Simulation summary

We ran DD-r2SCAN + one-dimensional multiphonon theory with HSE06 coupling on phosphorus incorporated on the oxygen sublattice (P_O) in monoclinic InGaZnO4 [P2/m] (cation-ordered model, O sublattice site surrounded by 2 Ga + 2 Zn at 2.03 Å on average, spin moment 0 μB at charge +1 and 1 μB at charge 0, higher-energy local minimum at charge +1) (remark: one charge is never the lowest (negative U); one vibration describes it poorly; from an extrapolated curve; other routes probably dominate; such values missed their lab check badly, and real capture can be far faster) and found that its electron-capture cross section of the +1 charge state at 300 K, direct multiphonon process is 6e-20 cm².
We ran HSE06 + one-dimensional multiphonon theory on nitrogen incorporated on the oxygen sublattice (N_O) in beta-Ga2O3 [C2/m] (at the O site with 3 Ga neighbors (average distance 1.87 Å), spin moment 1 μB in the +2 charge state and 0 μB in the +1 charge state, with the +2 charge state in a metastable structure) (remark: one charge would lose its carrier to a band; the host also self-traps holes; from an extrapolated curve; the repulsion is overstated; such values missed their lab check badly, and real capture can be far faster) and found that its direct MPE hole capture cross section at 300 K (initial charge +1) is 1.2e-24 cm², its direct MPE hole capture cross section at 450 K (initial charge +1) is 2.3e-22 cm² and its Cp (300 K, direct multiphonon capture, defect charge q = +1 before capture) is 7.2e-18 cm³/s.
When substitutional arsenic neighboring a silicon vacancy (As_Si–V_Si) in c-Si (spin-polarized, total moment 1 μB at charge state 0 and 0 μB at charge state -1) is calculated with r2SCAN + one-dimensional multiphonon theory with HSE06 coupling (remark: the spin is unsure; a lower electronic state was found; such values missed their lab check badly, and real capture can be far faster), the electron-capture cross section of the 0 charge state at 300 K, direct multiphonon process is 2.9e-14 cm².
When Co on Ga's site in wurtzite GaN [P63mc] (net spin 4 μB at charge 0 and 3 μB at charge -1) is calculated with HSE06 + one-dimensional multiphonon theory (remark: from an extrapolated curve; other routes probably dominate; such values missed their lab check badly, and real capture can be far faster), the direct MPE hole capture cross section at 300 K (initial charge -1) is 3.5e-19 cm², the direct MPE hole capture cross section at 150 K (initial charge -1) is 3.9e-19 cm², the direct MPE hole capture cross section at 450 K (initial charge -1) is 5.6e-19 cm², the Cp (300 K, direct multiphonon capture, defect charge q = -1 before capture) is 3.5e-12 cm³/s and the Ea(σp) near 300 K, q = -1 before capture is 0.02 eV.
When Zr on Si's site in beta-Si3N4 [P63/m] (net spin 1 μB at charge -1 and 0 μB at charge -2) is calculated with HISS + one-dimensional multiphonon theory with HSE06 coupling (remark: such values missed their lab check badly, and real capture can be far faster), the electron-capture cross section of the -1 charge state at 300 K, direct multiphonon process is 2.5e-17 cm².
We ran HISS + one-dimensional multiphonon theory with HSE06 coupling on beryllium incorporated on the hafnium sublattice (Be_Hf) in monoclinic HfO2 (spin-polarized, total moment 1 μB at charge state -1 and 0 μB at charge state -2) (remark: it has rearranged away from the named sites; one charge is never the lowest (negative U); the host also self-traps holes; from an extrapolated curve; near or past the s-wave limit, so it only shows fast capture; such values missed their lab check badly, and real capture can be far faster) and found that its direct MPE hole capture cross section at 300 K (initial charge -2) is 5e-13 cm².
When iron incorporated on the indium sublattice (Fe_In) in cubic InP [F-43m] (spin-polarized, total moment 5 μB at charge state 0 and 4 μB at charge state -1) is calculated with HSE06 + one-dimensional multiphonon theory (remark: this level is far from its measurements; other routes probably dominate; such values missed their lab check badly, and real capture can be far faster), the direct MPE hole capture cross section at 300 K (initial charge -1) is 4.7e-20 cm², the direct MPE hole capture cross section at 150 K (initial charge -1) is 3.4e-21 cm², the direct MPE hole capture cross section at 450 K (initial charge -1) is 3.4e-19 cm², the Cp (300 K, direct multiphonon capture, defect charge q = -1 before capture) is 6.6e-13 cm³/s and the Ea(σp) near 300 K, q = -1 before capture is 0.12 eV.
We ran DD-r2SCAN + one-dimensional multiphonon theory with HSE06 coupling on the hydrogen interstitial (H_i) in α-Ge (total spin moment of 1 μB in the 0 charge state and 0 μB in the -1 charge state, with a metastable structure in the 0 charge state) (remark: one charge is never the lowest (negative U); from an extrapolated curve; near or past the s-wave limit, so it only shows fast capture; such values missed their lab check badly, and real capture can be far faster) and found that its direct MPE hole capture cross section at 300 K (initial charge -1) is 2e-13 cm².
We ran HSE06 + one-dimensional multiphonon theory on palladium incorporated on the zinc sublattice (Pd_Zn) in wurtzite ZnO [P63mc] (spin-polarized, total moment 2 μB at charge state 0 and 1 μB at charge state -1) (remark: such values missed their lab check badly, and real capture can be far faster) and found that its electron-capture cross section of the 0 charge state at 300 K, direct multiphonon process is 2.1e-18 cm², its electron-capture cross section of the 0 charge state at 150 K, direct multiphonon process is 3.6e-21 cm², its electron-capture cross section of the 0 charge state at 450 K, direct multiphonon process is 2.1e-17 cm², its direct multiphonon rate coefficient for electron capture at T = 300 K into the defect with initial charge q = 0 is 4.9e-11 cm³/s and its activation energy of the electron capture cross-section near 300 K, charge state 0 is 0.18 eV.
When a lanthanum-site vacancy (V_La) in A-La2O3 (total spin moment of 0 μB in the -1 charge state and 1 μB in the -2 charge state, with a metastable structure in the -2 charge state) is calculated with HISS + one-dimensional multiphonon theory with HSE06 coupling (remark: a lower electronic state was found; one charge is never the lowest (negative U); the carrier changes its orbital on the way; one vibration describes it poorly; from an extrapolated curve; such values missed their lab check badly, and real capture can be far faster), the electron-capture cross section of the -1 charge state at 300 K, direct multiphonon process is 1.1e-16 cm².
When interstitial B in zinc-blende SiGe [F-43m] (an ordered alloy, net spin 1 μB at charge 0 and 0 μB at charge -1, in a metastable form at charge -1) is calculated with HISS + one-dimensional multiphonon theory with HSE06 coupling (remark: one charge is never the lowest (negative U); a lower electronic state was found; such values missed their lab check badly, and real capture can be far faster), the electron-capture cross section of the 0 charge state at 300 K, direct multiphonon process is 8.1e-15 cm².
When silicon incorporated on the gallium sublattice neighboring an arsenic-site vacancy (Si_Ga–V_As) in zinc-blende GaAs (spin-polarized, total moment 0 μB at charge state 0 and 1 μB at charge state -1) is calculated with DD-r2SCAN + one-dimensional multiphonon theory with HSE06 coupling (remark: the same atoms are lower as another defect; such values missed their lab check badly, and real capture can be far faster), the electron-capture cross section of the 0 charge state at 300 K, direct multiphonon process is 7e-16 cm².
When phosphorus incorporated on the silicon sublattice (P_Si) in α-quartz SiO2 (spin-polarized, total moment 0 μB at charge state +1 and 1 μB at charge state 0) is calculated with HISS + one-dimensional multiphonon theory with HSE06 coupling (remark: one charge is never the lowest (negative U); the carrier changes its orbital on the way; from an extrapolated curve; other routes probably dominate; such values missed their lab check badly, and real capture can be far faster), the electron-capture cross section of the +1 charge state at 300 K, direct multiphonon process is 1.1e-19 cm².
We ran DD-r2SCAN + one-dimensional multiphonon theory with HSE06 coupling on a carbon-site vacancy neighboring a carbon-site vacancy (V_C–V_C) in 4H-SiC [P63mc] (both on k sites of C, spin moment 1 μB in charge state -1 and 0 μB in charge state -2) (remark: such values missed their lab check badly, and real capture can be far faster) and found that its electron-capture cross section of the -1 charge state at 300 K, direct multiphonon process is 7.9e-17 cm².
When phosphorus incorporated on the silicon sublattice (P_Si) in zircon-type HfSiO4 (spin-polarized, total moment 0 μB at charge state -1 and 1 μB at charge state -2) is calculated with DD-r2SCAN + one-dimensional multiphonon theory with HSE06 coupling (remark: it has rearranged away from the named sites; one charge is never the lowest (negative U); from an extrapolated curve; the repulsion is overstated; such values missed their lab check badly, and real capture can be far faster), the electron-capture cross section of the -1 charge state at 300 K, direct multiphonon process is 1.6e-24 cm².
When W on Hf's site in HfZrO4 [Pc] (net spin 2 μB at charge -2 and 1 μB at charge -3) is calculated with DD-r2SCAN + one-dimensional multiphonon theory with HSE06 coupling (remark: one charge is never the lowest (negative U); from an extrapolated curve; such values missed their lab check badly, and real capture can be far faster), the electron-capture cross section of the -2 charge state at 300 K, direct multiphonon process is 2.8e-18 cm².
We ran HSE06 + one-dimensional multiphonon theory on the hydrogen interstitial (H_i) in cubic diamond (C) (spin-polarized, total moment 1 μB at charge state 0 and 0 μB at charge state -1) (remark: other routes probably dominate; such values missed their lab check badly, and real capture can be far faster) and found that its electron-capture cross section of the 0 charge state at 300 K, direct multiphonon process is 5.3e-22 cm², its electron-capture cross section of the 0 charge state at 150 K, direct multiphonon process is 6.8e-22 cm², its electron-capture cross section of the 0 charge state at 450 K, direct multiphonon process is 6e-22 cm², its direct multiphonon rate coefficient for electron capture at T = 300 K into the defect with initial charge q = 0 is 8.9e-15 cm³/s and its activation energy of the electron capture cross-section near 300 K, charge state 0 is 0.00 eV.
We ran DD-r2SCAN + one-dimensional multiphonon theory with HSE06 coupling on gold incorporated on the gallium sublattice (Au_Ga) in zinc-blende GaP [F-43m] (spin-polarized, total moment 2 μB at charge state 0 and 1 μB at charge state -1) (remark: the spin is unsure; from an extrapolated curve; other routes probably dominate; such values missed their lab check badly, and real capture can be far faster) and found that its direct MPE hole capture cross section at 300 K (initial charge -1) is 2.1e-18 cm².
We ran HSE06 + one-dimensional multiphonon theory on S on O's site in monoclinic ZrO2 [P21/c] (on the O site with 3 Zr neighbours at a mean 2.09 Å, net spin 0 μB at charge +2 and 1 μB at charge +1) (remark: it has rearranged away from the named sites; one charge is never the lowest (negative U); other routes probably dominate; such values missed their lab check badly, and real capture can be far faster) and found that its electron-capture cross section of the +2 charge state at 300 K, direct multiphonon process is 1.2e-15 cm², its electron-capture cross section of the +2 charge state at 150 K, direct multiphonon process is 2e-15 cm², its electron-capture cross section of the +2 charge state at 450 K, direct multiphonon process is 1e-15 cm², its direct multiphonon rate coefficient for electron capture at T = 300 K into the defect with initial charge q = +2 is 7.8e-09 cm³/s and its activation energy of the electron capture cross-section near 300 K, charge state +2 is -0.01 eV.
We ran DD-r2SCAN + one-dimensional multiphonon theory with HSE06 coupling on the ruthenium interstitial (Ru_i) in sapphire (Al2O3) (spin-polarized, total moment 0 μB at charge state +2 and 1 μB at charge state +1) (remark: the carrier changes its orbital on the way; from an extrapolated curve; depends on where the coupling is taken; such values missed their lab check badly, and real capture can be far faster) and found that its electron-capture cross section of the +2 charge state at 300 K, direct multiphonon process is 4.2e-17 cm².